Computed values

gas-phase reaction AsEt3 → AsHEt2 + C2H4
functional: transition-state theory on ωB97M(2)//PBE0-D3(BJ)
remark: not checked against measurements
log10 of the high-pressure-limit unimolecular rate constant k∞ in s⁻¹ at 200 °C: -17.8
log10 of the high-pressure-limit unimolecular rate constant k∞ in s⁻¹ at 300 °C: -12.2
log10 of the high-pressure-limit unimolecular rate constant k∞ in s⁻¹ at 400 °C: -8.3

gas-phase reaction Ca(OEt)2 → CaH(OEt) + MeCHO
functional: transition-state theory on PBE0-D3(BJ)
remark: not checked against measurements; the saddle lies below the separated products
log10 of the high-pressure-limit unimolecular rate constant k∞ in s⁻¹ at 200 °C: -6.5
log10 of the high-pressure-limit unimolecular rate constant k∞ in s⁻¹ at 300 °C: -2.0
log10 of the high-pressure-limit unimolecular rate constant k∞ in s⁻¹ at 400 °C: 1.1

gas-phase reaction Ta(tBu)Cl4 → TaHCl4 + Me2C=CH2
functional: transition-state theory on ωB97M(2)//PBE0-D3(BJ)
remark: not checked against measurements; the saddle lies below the separated products
log10 of the high-pressure-limit unimolecular rate constant k∞ in s⁻¹ at 200 °C: 2.2
log10 of the high-pressure-limit unimolecular rate constant k∞ in s⁻¹ at 300 °C: 4.0
log10 of the high-pressure-limit unimolecular rate constant k∞ in s⁻¹ at 400 °C: 5.2

gas-phase reaction ZnCl(OiPr) → ZnHCl + Me2CO
functional: transition-state theory on PBE0-D3(BJ)
remark: not checked against measurements
log10 of the high-pressure-limit unimolecular rate constant k∞ in s⁻¹ at 200 °C: -1.4
log10 of the high-pressure-limit unimolecular rate constant k∞ in s⁻¹ at 300 °C: 1.2
log10 of the high-pressure-limit unimolecular rate constant k∞ in s⁻¹ at 400 °C: 3.0

gas-phase reaction SiHMe3 → SiMe2 + CH4
functional: transition-state theory on ωB97M(2)//PBE0-D3(BJ)
remark: not checked against measurements
log10 of the high-pressure-limit unimolecular rate constant k∞ in s⁻¹ at 200 °C: -22.0
log10 of the high-pressure-limit unimolecular rate constant k∞ in s⁻¹ at 300 °C: -15.8
log10 of the high-pressure-limit unimolecular rate constant k∞ in s⁻¹ at 400 °C: -11.4

the gas-phase reaction GaMe2(nPr) → GaHMe2 + propene
functional: transition-state theory on ωB97M-V//PBE0-D3(BJ)
remark: not checked against measurements
log10 of the high-pressure-limit unimolecular rate constant k∞ in s⁻¹ at 200 °C: -3.2
log10 of the high-pressure-limit unimolecular rate constant k∞ in s⁻¹ at 300 °C: -0.4
log10 of the high-pressure-limit unimolecular rate constant k∞ in s⁻¹ at 400 °C: 1.6

gas-phase reaction HfCl3(OiPr) → HfCl3(OH) + propene
functional: transition-state theory on PBE0-D3(BJ)
remark: not checked against measurements
log10 of the high-pressure-limit unimolecular rate constant k∞ in s⁻¹ at 200 °C: -12.4
log10 of the high-pressure-limit unimolecular rate constant k∞ in s⁻¹ at 300 °C: -7.8
log10 of the high-pressure-limit unimolecular rate constant k∞ in s⁻¹ at 400 °C: -4.6

gas-phase reaction AlH2(NEt2) → AlH2(NHEt) + C2H4
functional: transition-state theory on PBE0-D3(BJ)
remark: not checked against measurements
log10 of the high-pressure-limit unimolecular rate constant k∞ in s⁻¹ at 200 °C: -19.7
log10 of the high-pressure-limit unimolecular rate constant k∞ in s⁻¹ at 300 °C: -13.8
log10 of the high-pressure-limit unimolecular rate constant k∞ in s⁻¹ at 400 °C: -9.7

gas-phase reaction AlH2Et → AlH3 + C2H4
functional: transition-state theory on ωB97M(2)//PBE0-D3(BJ)
remark: not checked against measurements
log10 of the high-pressure-limit unimolecular rate constant k∞ in s⁻¹ at 200 °C: -1.8
log10 of the high-pressure-limit unimolecular rate constant k∞ in s⁻¹ at 300 °C: 0.7
log10 of the high-pressure-limit unimolecular rate constant k∞ in s⁻¹ at 400 °C: 2.5

gas-phase reaction TiCpH(NMe2)2 → TiCp(NMe2) + HNMe2
functional: transition-state theory on ωB97M-V//PBE0-D3(BJ)
remark: not checked against measurements; the saddle lies below the separated products; unsure, as CCSD(T) disagrees; the program warned about an electronic state; the products need a change of spin
log10 of the high-pressure-limit unimolecular rate constant k∞ in s⁻¹ at 200 °C: -4.4
log10 of the high-pressure-limit unimolecular rate constant k∞ in s⁻¹ at 300 °C: -1.3
log10 of the high-pressure-limit unimolecular rate constant k∞ in s⁻¹ at 400 °C: 0.9

the gas-phase reaction Ta(OMe)5 → TaH(OMe)4 + HCHO
functional: transition-state theory on PBE0-D3(BJ)
remark: not checked against measurements; the saddle lies below the separated products
log10 of the high-pressure-limit unimolecular rate constant k∞ in s⁻¹ at 200 °C: -9.8
log10 of the high-pressure-limit unimolecular rate constant k∞ in s⁻¹ at 300 °C: -5.7
log10 of the high-pressure-limit unimolecular rate constant k∞ in s⁻¹ at 400 °C: -2.9

gas-phase reaction Si(NMe2)3(OiPr) → SiH(NMe2)3 + Me2CO
functional: transition-state theory on ωB97M(2)//PBE0-D3(BJ)
remark: not checked against measurements
log10 of the high-pressure-limit unimolecular rate constant k∞ in s⁻¹ at 200 °C: -19.2
log10 of the high-pressure-limit unimolecular rate constant k∞ in s⁻¹ at 300 °C: -13.6
log10 of the high-pressure-limit unimolecular rate constant k∞ in s⁻¹ at 400 °C: -9.6

gas-phase reaction SiH2(NMe2)2 → SiH3(NMe2) + MeN=CH2
functional: transition-state theory on CCSD(T)//PBE0-D3(BJ)
remark: not checked against measurements
log10 of the high-pressure-limit unimolecular rate constant k∞ in s⁻¹ at 200 °C: -20.1
log10 of the high-pressure-limit unimolecular rate constant k∞ in s⁻¹ at 300 °C: -14.3
log10 of the high-pressure-limit unimolecular rate constant k∞ in s⁻¹ at 400 °C: -10.2

gas-phase reaction Bi(NEtMe)3 → Bi(NHMe)(NEtMe)2 + C2H4
functional: transition-state theory on CCSD(T)//PBE0-D3(BJ)
remark: not checked against measurements
log10 of the high-pressure-limit unimolecular rate constant k∞ in s⁻¹ at 200 °C: -14.9
log10 of the high-pressure-limit unimolecular rate constant k∞ in s⁻¹ at 300 °C: -10.0
log10 of the high-pressure-limit unimolecular rate constant k∞ in s⁻¹ at 400 °C: -6.5

the gas-phase reaction Zr(NHEt)(NMe2)3 → Zr(NH2)(NMe2)3 + C2H4
functional: transition-state theory on r²SCAN-D4//PBE0-D3(BJ)
remark: not checked against measurements
log10 of the high-pressure-limit unimolecular rate constant k∞ in s⁻¹ at 200 °C: -15.6
log10 of the high-pressure-limit unimolecular rate constant k∞ in s⁻¹ at 300 °C: -10.6
log10 of the high-pressure-limit unimolecular rate constant k∞ in s⁻¹ at 400 °C: -7.0

gas-phase reaction TeH(OtBu) → Te + tBuOH
functional: transition-state theory on ωB97M(2)//PBE0-D3(BJ)
remark: not checked against measurements; the products need a change of spin
log10 of the high-pressure-limit unimolecular rate constant k∞ in s⁻¹ at 200 °C: -4.5
log10 of the high-pressure-limit unimolecular rate constant k∞ in s⁻¹ at 300 °C: -1.5
log10 of the high-pressure-limit unimolecular rate constant k∞ in s⁻¹ at 400 °C: 0.7

gas-phase reaction Y(OEt)3 → YH(OEt)2 + MeCHO
functional: transition-state theory on CCSD(T)//PBE0-D3(BJ)
remark: not checked against measurements; the saddle lies below the separated products
log10 of the high-pressure-limit unimolecular rate constant k∞ in s⁻¹ at 200 °C: -8.0
log10 of the high-pressure-limit unimolecular rate constant k∞ in s⁻¹ at 300 °C: -3.3
log10 of the high-pressure-limit unimolecular rate constant k∞ in s⁻¹ at 400 °C: 0.1

gas-phase reaction Hf(nPr)(OMe)3 → HfH(OMe)3 + propene
functional: transition-state theory on ωB97M-V//PBE0-D3(BJ)
remark: not checked against measurements
log10 of the high-pressure-limit unimolecular rate constant k∞ in s⁻¹ at 200 °C: -2.7
log10 of the high-pressure-limit unimolecular rate constant k∞ in s⁻¹ at 300 °C: 0.1
log10 of the high-pressure-limit unimolecular rate constant k∞ in s⁻¹ at 400 °C: 2.0

gas-phase reaction La(iPr)3 → LaH(iPr)2 + propene
functional: transition-state theory on PBE0-D3(BJ)
remark: not checked against measurements; the saddle lies below the separated products
log10 of the high-pressure-limit unimolecular rate constant k∞ in s⁻¹ at 200 °C: 5.2
log10 of the high-pressure-limit unimolecular rate constant k∞ in s⁻¹ at 300 °C: 6.6
log10 of the high-pressure-limit unimolecular rate constant k∞ in s⁻¹ at 400 °C: 7.7

gas-phase reaction GeH3(OMe) → GeH4 + HCHO
functional: transition-state theory on ωB97M-V//PBE0-D3(BJ)
remark: not checked against measurements; a structure keeps a stray imaginary mode
log10 of the high-pressure-limit unimolecular rate constant k∞ in s⁻¹ at 200 °C: -18.1
log10 of the high-pressure-limit unimolecular rate constant k∞ in s⁻¹ at 300 °C: -12.7
log10 of the high-pressure-limit unimolecular rate constant k∞ in s⁻¹ at 400 °C: -8.9

gas-phase reaction GeH3(tBu) → GeH4 + Me2C=CH2
functional: transition-state theory on PBE0-D3(BJ)
remark: not checked against measurements
log10 of the high-pressure-limit unimolecular rate constant k∞ in s⁻¹ at 200 °C: -28.9
log10 of the high-pressure-limit unimolecular rate constant k∞ in s⁻¹ at 300 °C: -21.5
log10 of the high-pressure-limit unimolecular rate constant k∞ in s⁻¹ at 400 °C: -16.2

the gas-phase reaction InH2(SiMe3) → InH + SiHMe3
functional: transition-state theory on r²SCAN-D4//PBE0-D3(BJ)
remark: not checked against measurements
log10 of the high-pressure-limit unimolecular rate constant k∞ in s⁻¹ at 200 °C: -0.8
log10 of the high-pressure-limit unimolecular rate constant k∞ in s⁻¹ at 300 °C: 1.5
log10 of the high-pressure-limit unimolecular rate constant k∞ in s⁻¹ at 400 °C: 3.1

the gas-phase reaction MoO(NMe2)4 → Mo(O)H(NMe2)3 + MeN=CH2
functional: transition-state theory on ωB97M(2)//PBE0-D3(BJ)
remark: not checked against measurements
log10 of the high-pressure-limit unimolecular rate constant k∞ in s⁻¹ at 200 °C: -6.9
log10 of the high-pressure-limit unimolecular rate constant k∞ in s⁻¹ at 300 °C: -3.5
log10 of the high-pressure-limit unimolecular rate constant k∞ in s⁻¹ at 400 °C: -1.1

the gas-phase reaction W(NEtMe)5 → W(NHMe)(NEtMe)4 + C2H4
functional: transition-state theory on ωB97M-V//PBE0-D3(BJ)
remark: not checked against measurements
log10 of the high-pressure-limit unimolecular rate constant k∞ in s⁻¹ at 200 °C: -13.1
log10 of the high-pressure-limit unimolecular rate constant k∞ in s⁻¹ at 300 °C: -8.5
log10 of the high-pressure-limit unimolecular rate constant k∞ in s⁻¹ at 400 °C: -5.3

gas-phase reaction Al(vinyl)3 → AlH(vinyl)2 + C2H2
functional: transition-state theory on ωB97M-V//PBE0-D3(BJ)
remark: not checked against measurements
log10 of the high-pressure-limit unimolecular rate constant k∞ in s⁻¹ at 200 °C: -8.4
log10 of the high-pressure-limit unimolecular rate constant k∞ in s⁻¹ at 300 °C: -4.4
log10 of the high-pressure-limit unimolecular rate constant k∞ in s⁻¹ at 400 °C: -1.6

gas-phase reaction HfCl3(NEtMe) → HfCl3(NHMe) + C2H4
functional: transition-state theory on ωB97M(2)//PBE0-D3(BJ)
remark: not checked against measurements
log10 of the high-pressure-limit unimolecular rate constant k∞ in s⁻¹ at 200 °C: -23.5
log10 of the high-pressure-limit unimolecular rate constant k∞ in s⁻¹ at 300 °C: -17.0
log10 of the high-pressure-limit unimolecular rate constant k∞ in s⁻¹ at 400 °C: -12.5

gas-phase reaction SeEt2 → SeHEt + C2H4
functional: transition-state theory on ωB97M(2)//PBE0-D3(BJ)
remark: not checked against measurements
log10 of the high-pressure-limit unimolecular rate constant k∞ in s⁻¹ at 200 °C: -15.7
log10 of the high-pressure-limit unimolecular rate constant k∞ in s⁻¹ at 300 °C: -10.5
log10 of the high-pressure-limit unimolecular rate constant k∞ in s⁻¹ at 400 °C: -6.8

gas-phase reaction Bi(NEt2)3 → BiH(NEt2)2 + EtN=CHMe
functional: transition-state theory on ωB97M-V//PBE0-D3(BJ)
remark: not checked against measurements
log10 of the high-pressure-limit unimolecular rate constant k∞ in s⁻¹ at 200 °C: -11.1
log10 of the high-pressure-limit unimolecular rate constant k∞ in s⁻¹ at 300 °C: -6.8
log10 of the high-pressure-limit unimolecular rate constant k∞ in s⁻¹ at 400 °C: -3.8

gas-phase reaction Pb(OiPr)2 → Pb(OH)(OiPr) + propene
functional: transition-state theory on ωB97M-V//PBE0-D3(BJ)
remark: not checked against measurements
log10 of the high-pressure-limit unimolecular rate constant k∞ in s⁻¹ at 200 °C: -14.8
log10 of the high-pressure-limit unimolecular rate constant k∞ in s⁻¹ at 300 °C: -9.9
log10 of the high-pressure-limit unimolecular rate constant k∞ in s⁻¹ at 400 °C: -6.4

gas-phase reaction ZnHI → Zn + HI
functional: transition-state theory on r²SCAN-D4//PBE0-D3(BJ)
remark: not checked against measurements
log10 of the high-pressure-limit unimolecular rate constant k∞ in s⁻¹ at 200 °C: -12.6
log10 of the high-pressure-limit unimolecular rate constant k∞ in s⁻¹ at 300 °C: -7.9
log10 of the high-pressure-limit unimolecular rate constant k∞ in s⁻¹ at 400 °C: -4.6

gas-phase reaction In(nBu)Cl2 → InHCl2 + C4H8, C4H8: 1-butene
functional: transition-state theory on ωB97M-V//PBE0-D3(BJ)
remark: not checked against measurements
log10 of the high-pressure-limit unimolecular rate constant k∞ in s⁻¹ at 200 °C: -8.1
log10 of the high-pressure-limit unimolecular rate constant k∞ in s⁻¹ at 300 °C: -4.4
log10 of the high-pressure-limit unimolecular rate constant k∞ in s⁻¹ at 400 °C: -1.8

the gas-phase reaction SiH3(NHEt) → SiH3(NH2) + C2H4
functional: transition-state theory on r²SCAN-D4//PBE0-D3(BJ)
remark: not checked against measurements
log10 of the high-pressure-limit unimolecular rate constant k∞ in s⁻¹ at 200 °C: -18.4
log10 of the high-pressure-limit unimolecular rate constant k∞ in s⁻¹ at 300 °C: -12.8
log10 of the high-pressure-limit unimolecular rate constant k∞ in s⁻¹ at 400 °C: -8.9